ωB97M(2)//PBE0-D3(BJ) gives the gas-phase reaction SiH2(NEt2)2 + H2O → SiH(NEt2)2(OH) + H2 a reaction enthalpy at 298 K of -101.5 kJ/mol.